According to transition-state theory on HSE06-D3(BJ)//r2SCAN+rVV10, the ligand transfer F* + AlCl(CH3)2 → CH3* + AlFCl(CH3), which hands CH3 to a top Li atom (originally bonded to 5 F) on LiF(100) slab (1.18 nm² surface cell) (remark: r2SCAN+rVV10 missed its lab check on barriers; a higher saddle may lie on the way; a lower path may exist; the products lie above the transition state) has a log10 k_ads→TS (s⁻¹) at 150 °C, adsorbed state as reactant of -13.4, a log10 k_ads→TS (s⁻¹) at 250 °C, adsorbed state as reactant of -8.7 and a log10 k_ads→TS (s⁻¹) at 350 °C, adsorbed state as reactant of -5.4. According to transition-state theory with Eckart tunneling on r2SCAN-D4//ωB97X-D3(BJ), the gas-phase silylation RhH(CO)4 + SiH4 → Rh(SiH3)(CO)4 + H2 (remark: not checked against measurements) has a log10 of the high-pressure-limit rate constant (cm³ molecule⁻¹ s⁻¹) at 100 °C of -40.3, a log10 of the high-pressure-limit rate constant (cm³ molecule⁻¹ s⁻¹) at 200 °C of -34.6, a log10 of the high-pressure-limit rate constant (cm³ molecule⁻¹ s⁻¹) at 300 °C of -30.9 and a log10 of the high-pressure-limit rate constant (cm³ molecule⁻¹ s⁻¹) at 400 °C of -28.1. According to RPBE//r2SCAN+rVV10, the reaction N-H* + MoO2Cl2 → N-MoOCl2(OH)* on TiN(111):NH (one NH in each N site of the next layer to grow) (0.93 nm² supercell) (remark: r2SCAN+rVV10 missed its lab check on barriers) has a ΔE_TS (vs. separated reactants) of 0.63 eV. At the scalar-relativistic ωB97M-V level, an isolated Cu⁰–Zr⁰ atom pair (lowest state found, head-on (180° c.m. scattering), c.m. energies) (remark: not checked against measurements) shows a minimum internuclear distance at a collision energy of 1 eV of 1.889 Å, a minimum internuclear distance at a collision energy of 3 eV of 1.750 Å, a minimum internuclear distance at a collision energy of 10 eV of 1.518 Å, a minimum internuclear distance at a collision energy of 30 eV of 1.286 Å, a minimum internuclear distance at a collision energy of 100 eV of 1.029 Å and a minimum internuclear distance at a collision energy of 300 eV of 0.808 Å. According to ωB97M-V//r2SCAN+rVV10, MoCl5 on the bare p(2×2)-reconstructed Ge(100) surface with buckled dimers (adsorbed as the whole molecule, 0.78 per square nanometre) (remark: the same calculation in r2SCAN+rVV10 missed its lab check) has an E_ads (negative for stable adsorption) of -4.19 eV. At the ωB97X-D3(BJ) level, gaseous Ir(SiH3)(CO)2⁺ (doublet, cation of: dicarbonyl(silyl)iridium) shows a r(Ir-Si) of 2.372 Å, a distance between the central Ir atom and a coordinating C atom of 1.975 Å, an angle between two Ir–C bonds of 176 ° and an angle between the Ir–C and Ir–Si bonds of 88 °. According to LDA, wurtzite GaN with Ca on 25% of the cation sites and Hf on 25% of the cation sites (stress-free, one quasi-random Ga24Ca12Hf12N48 cell, uniform polarization reversal through the layered hexagonal structure) (remark: the same calculation in r2SCAN+rVV10 missed its lab check; real films switch at far lower fields) has a forward-switching intrinsic E_c, from the steepest gradient of the energy–polarization path of 10.1 MV/cm and a theoretical intrinsic coercivity from the steepest slope of the polarization-reversal path, backward of 11.5 MV/cm. According to PBEsol on HSE06 geometries, P on Si's site next to a vacancy of Si in 4H-SiC (space group P63mc) (4H polytype, charge 0, spin 3/2, on the hexagonal site of Si and the quasi-cubic site of Si, about Cs symmetry, nucleus: P with 4 C at 1.75 to 1.84 Å, part of the defect, 4.91 Å from the atom with the most spin) (remark: the isotropic part lacks core polarization; in a test radical the isotropic part was over 25% off the all-electron value) has an isotropic ³¹P hyperfine coupling constant of -10.9 MHz and an anisotropic part of the ³¹P hyperfine tensor, (A∥ − a_iso)/2 of -0.19 MHz.